ordered Mg0.5Hg0.5S (Cm), +2% (001) biaxial strain, out-of-plane dimension fixed by r2SCAN => elastic strain energy 7.510 meV atom⁻¹, mean in-plane stress σ∥ (positive = tensile) 2.439 GPa
CB4Cl6O (R3m), +3% shear strain between [0001] and [11-20] by HSE06+D3 => calculated Eg 5.39 eV